First-principles data

AuN2Te (space group P-1) by PET-OMat-S+D3(BJ) (machine-learned potential) -> Voigt–Reuss–Hill shear modulus 3.99 GPa, modulus of elasticity (Hill average) 10.48 GPa, Poisson's ratio ν_H in the Hill approximation 0.313
Sc₃Hf₂ZrN₆(010) surface (space group C2/m), film thickness 14.3 Å by r2SCAN -> density of electronic states g(E) within roughly 0.2 eV on either side of the Fermi level 0.354 states/eV per atom
CsI2Br (space group Pnma), (001) surface, 14.5 Å film by PBEsol+D3(BJ) (remark: doubtful: it includes the strain energy of another functional's geometry) -> surface energy γ 0.24 J/m²
Zr6AlCrO2 (space group Amm2) by PBEsol -> density of electronic states g(E) within roughly 0.4 eV on either side of the Fermi level 0.739 states/eV per atom, Voigt–Reuss–Hill shear modulus 83.79 GPa, modulus of elasticity (Hill average) 211.9 GPa, maximum zone-centre vibrational frequency of the computational cell 417.1 cm⁻¹, formation energy referenced to the Cmcm phases of Zr₃AlO and Zr₃CrO 5.268 meV per atom, Poisson's ratio ν_H in the Hill approximation 0.265
Mg₈NiPd₅Cu₂ (space group P2/m) by MACE-MPA-0 (machine-learned potential) -> bulk modulus B_0 80 GPa
kesterite-type Ag₂ZnGeSe₄ by r2SCAN -> theoretical maximum bandgap in the neighbourhood of the Fermi energy 0.683 eV, theoretical electronic gap between occupied and empty levels 0.683 eV
PtAu₃In₂ (space group C2/m), V_In (q = 0) (6-fold site), 36-atom supercell by PBEsol -> density of electronic states g(E) within roughly 0.4 eV on either side of the Fermi level 0.350 states/eV per atom
hexagonal pentaniobium trisilicide, Pb_Si, 1 out of 12 by r2SCAN-L (remark: doubtful: the average over energy may be far from the value at the Fermi level itself, and can even change the other way) -> density of electronic states g(E) within roughly 0.4 eV on either side of the Fermi level 0.597 states/eV per atom
CaB₂GeO₆ (space group R3̄), Pb_Ge, 1 out of 4 by DD-r2SCANH -> theoretical maximum bandgap in the neighbourhood of the Fermi energy 6.626 eV, theoretical electronic gap between occupied and empty levels 6.626 eV
6R-tantalum(IV) selenide (space group R3m), N_Se (site 3 of 4), 1 out of 16 by vdW-DF2 (remark: doubtful: it includes the strain energy of another functional's geometry) -> substitutional energy 0.32 eV
Zr₂Ge, film with its surfaces parallel to the (100) planes, about 10 Å thick, with hafnium in place of the outermost zirconium by HISS -> density of electronic states g(E) within roughly 0.2 eV on either side of the Fermi level 0.754 states/eV per atom
MgSc₃Ru₂(110) surface (space group P4/mmm), film thickness 6.8 Å by HISS -> workfunction 3.82 eV
Cu₂ZnSnS₄ (copper zinc tin sulphide) (space group C2) by r2SCAN0 -> theoretical band-gap energy 2.34 eV
Ga2AlN3 (space group P-4m2), neutral Ga vacancy (site 1 of 3), 48-atom cell by r2SCAN (remark: doubtful: the cell, or its vacuum, may be too small for this result) -> average outward relaxation of the first-neighbor shell around the defect 0.481 angstrom, maximum host-atom displacement 0.810 angstrom
HfTi₃CN₂ (space group P1) by r2SCAN -> average bond length from Ti to its 4 closest atoms 2.134 angstrom
Ge₂SnTe₄(110) surface (space group C2/m), film thickness 15.5 Å by HSE06 -> theoretical band-gap energy 0.00 eV